* double perovskite Ba2LuO6Ta, W substitutional on Ta, 1 in 4: hybrid DFT (HSE06) (remark: doubtful: differences from other cells or methods may come from unequal k-meshes, smearings or other settings) calculated widest gap near the Fermi level 3.127 eV, calculated gap between filled and empty levels 0.963 eV
* 2H-YCuO2 (P63/mmc), Ba substituting for Y, 1 in 8: hybrid DFT (HSE06) calculated widest gap near the Fermi level 3.996 eV, calculated gap between filled and empty levels 0.000 eV; vs expt.: undoped YCuO2 (phase not stated): optical gap = 3.5 eV
* Cs3SbTe3 (R3m): hybrid DFT (HSE06) calculated widest gap near the Fermi level 2.026 eV, calculated gap between filled and empty levels 2.026 eV
* Ba2Cu2SSe2 (C2/m), Ni substitutional on Cu, 1 in 8: DFT (r2SCAN) calculated widest gap near the Fermi level 0.425 eV, calculated gap between filled and empty levels 0.425 eV
* potassium chromium oxide K3CrO8 (I-42m), Cs substitutional on K (12-fold site), 1 in 6: hybrid DFT (HSE06) calculated widest gap near the Fermi level 3.887 eV, calculated gap between filled and empty levels 3.887 eV, net spin moment of the cell 2 μB, largest spin moment on one atom 1.229 μB
* Mg3V2O8 (Cmce), Te substituting for Mg (site 2 of 2), 1 in 6: hybrid DFT (HSE06) (remark: doubtful) calculated widest gap near the Fermi level 1.250 eV; vs expt.: undoped Mg3V2O8 (Cmce): optical gap = 3.85 eV (fundamental absorption boundary, optical absorption)
* sodium neptunium oxide Na5NpO6 (C2/m): DSH calculated widest gap near the Fermi level 5.535 eV, calculated gap between filled and empty levels 5.535 eV
* 12R-Ba4CeMn3O12: DSH (remark: not the ground state) calculated widest gap near the Fermi level 4.441 eV, calculated gap between filled and empty levels 4.441 eV, largest spin moment on one atom 3.228 μB
* ordered Cs1.5Na1.5As (R-3m), Pb substitutional on Na, 1 in 12: HISS calculated widest gap near the Fermi level 0.665 eV, calculated gap between filled and empty levels 0.665 eV
* Ge5Si7 (P-4m2), neutral Ge interstitial, 48-atom cell: hybrid DFT (HSE06) calculated widest gap near the Fermi level 0.720 eV, calculated gap between filled and empty levels 0.000 eV
* CdAs2 (I4122), Cr substituting for Cd, 1 in 16: hybrid DFT (HSE06) calculated widest gap near the Fermi level 0.806 eV, calculated gap between filled and empty levels 0.806 eV, net spin moment of the cell 4 μB, largest spin moment on one atom 3.808 μB; vs expt.: undoped CdAs2 (I4122): band gap = 1.0 eV (298 K)
* beryllium zinc iodide BeZnI4 (C2): rVV10 (remark: doubtful: it relaxed to a cell whose proportions differ from the given one's by over 8%) calculated widest gap near the Fermi level 2.582 eV, calculated gap between filled and empty levels 2.582 eV